Simulation summary

crystal; system; method; remark; quadrupole coupling C_Q of ¹⁷O [MHz]
low-density a-InGaZnO4 (ρ = 5.53 g/cm³); "O atom (bonded to 1 In, 1 Ga and 2 Zn; 3.47 Å from the defect) at interstitial H (charge +1; as a hydroxyl; nearest metals Zn at 2.4 Å, Zn at 2.5 Å, Zn at 2.7 Å, In at 3.1 Å and Ga at 3.4 Å)"; LAK on r2SCAN geometries; "such values missed their lab check; a learned potential made the glass; includes a lasting rearrangement of the glass"; -3.16